Computed values

Crystal  Space group  Functional  Remark  Result
monoclinic Rh2As2SeS  Pm, #6  DFT (PBEsol)  -  V/N 17.2 Å³ per atom
RbK2AgO2  I4/mmm  HSE12s  -  calculated E_g^dir 2.964 eV
hexagonal ScNaO2  P63/mmc, #194  GLLB-SC  -  calculated bandgap 7.15 eV
monoclinic Zr5Hf3S4  Cm, #8  optB88-vdW  doubtful: it includes the strain energy of another functional's geometry  ΔH_mix relative to Zr2S (P-3m1) and Hf2S (P-3m1) 0.768 meV per atom